First-principles data

F atom transfer from adsorbed Al(CH3)3F to the Al-terminated RuAl(100) surface, leaving Al(CH3)3* by RPBE//rev-vdW-DF2 (remark: this method puts whole depositions too far uphill) -> energy change of the surface reaction, each species adsorbed on its own -0.05 eV
antipolar Pbca phase of Hf0.5Zr0.5O2 with 6.25% Ge substitution on the cation sublattice, polar-phase (001) in-plane lattice, ε∥ = +1%, this phase in its lowest-energy epitaxial orientation, single quasirandom Hf15Zr15Ge2O64 supercell by r2SCAN+rVV10 (remark: not checked against measurements) -> pseudocubic short-axis length 4.950 Å, pseudocubic lattice parameter bpc, with apc ≤ bpc ≤ cpc 5.068 Å, length of the longest pseudocubic cell edge 5.330 Å